{"compound": "Ba2AuP", "space_group": "Fm-3m", "method": "r2SCANh", "cell volume per atom [A^3/atom]": 31}
{"compound": "La5Sn2O12", "space_group": "C2/m", "method": "r²SCAN", "cell volume per atom [A^3/atom]": 16}
{"compound": "ScCo4Cd", "space_group": "F-43m", "method": "r²SCAN", "cell volume per atom [A^3/atom]": 14}
{"compound": "LiCuIn2Te4", "space_group": "I-4", "method": "r2SCAN+rVV10", "cell volume per atom [A^3/atom]": 31}
{"compound": "Ni3Be5", "space_group": "Im-3m", "method": "r²SCAN", "cell volume per atom [A^3/atom]": 9}
{"compound": "ordered Hf0.5Zr0.5Se", "space_group": "P-6m2", "method": "r²SCAN", "cell volume per atom [A^3/atom]": 20}
{"compound": "Be4HfN4", "space_group": "P-3m1", "method": "r2SCANh", "cell volume per atom [A^3/atom]": 8}
{"compound": "GaAlGeSiAs2", "space_group": "P6_3mc", "method": "r2SCAN+rVV10", "cell volume per atom [A^3/atom]": 22}
{"compound": "CoRu3Sb9Te3", "space_group": "R-3", "method": "r²SCAN", "cell volume per atom [A^3/atom]": 25}
{"compound": "Tm10AsS11", "space_group": "C2/m", "method": "r²SCAN", "cell volume per atom [A^3/atom]": 22}
{"compound": "YRh3Bi2", "space_group": "P6/mmm", "method": "rev-vdW-DF2", "cell volume per atom [A^3/atom]": 22}
{"compound": "CdGa4As4S", "space_group": "R3m", "method": "r²SCAN", "cell volume per atom [A^3/atom]": 23}
{"compound": "Si3B4O12", "space_group": "Fdd2", "method": "r2SCAN+rVV10", "cell volume per atom [A^3/atom]": 13}
{"compound": "BiNiO3", "space_group": "Pnma", "method": "r²SCAN", "cell volume per atom [A^3/atom]": 12}
{"compound": "Be2SnSiP4", "space_group": "I-4", "method": "HSE06", "cell volume per atom [A^3/atom]": 18}
{"compound": "SbB3N3", "space_group": "P3", "method": "r2SCAN+rVV10", "cell volume per atom [A^3/atom]": 14}
{"compound": "MgNi3O7", "space_group": "R-3", "method": "r2SCAN+U", "cell volume per atom [A^3/atom]": 10}
{"compound": "K6MgCl8", "space_group": "P6_3/mmc", "method": "r²SCAN", "cell volume per atom [A^3/atom]": 32}
{"compound": "PaUTi", "space_group": "P6/mmm", "method": "r²SCAN", "cell volume per atom [A^3/atom]": 20}
{"compound": "Ta3Mo3N4", "space_group": "Amm2", "method": "PBEsol", "cell volume per atom [A^3/atom]": 11}
{"compound": "Y3ON", "space_group": "C2/m", "method": "r²SCAN", "cell volume per atom [A^3/atom]": 18}
{"compound": "CsCuZnTiSe4", "space_group": "Pc", "method": "HSEsol", "cell volume per atom [A^3/atom]": 30}
{"compound": "Ti2O3F2", "space_group": "Immm", "method": "PBE0", "cell volume per atom [A^3/atom]": 13}
{"compound": "Sr2Te5Cl2", "space_group": "P2_1/c", "method": "rev-vdW-DF2", "cell volume per atom [A^3/atom]": 31}
{"compound": "Sc12C5S7", "space_group": "P-31m", "method": "r²SCAN", "cell volume per atom [A^3/atom]": 16}
{"compound": "RbBaInMoO6", "space_group": "F-43m", "method": "r2SCANh", "cell volume per atom [A^3/atom]": 14}
{"compound": "Fe3Co4Ga", "space_group": "R-3m", "method": "r²SCAN", "cell volume per atom [A^3/atom]": 11}
{"compound": "Ti2Nb7Ag3Cd4", "space_group": "P4/mmm", "method": "r²SCAN", "cell volume per atom [A^3/atom]": 18}
{"compound": "GeSi2Sb", "space_group": "R-3m", "method": "r2SCAN+D4", "cell volume per atom [A^3/atom]": 25}
{"compound": "Ga6ON5", "space_group": "P3m1", "method": "r²SCAN", "cell volume per atom [A^3/atom]": 12}
{"compound": "Cu3Ag6Zn2Si2", "space_group": "I-43m", "method": "r²SCAN", "cell volume per atom [A^3/atom]": 15}
{"compound": "BaCaSiO3(CN2)", "space_group": "Cc", "method": "PBE0", "cell volume per atom [A^3/atom]": 16}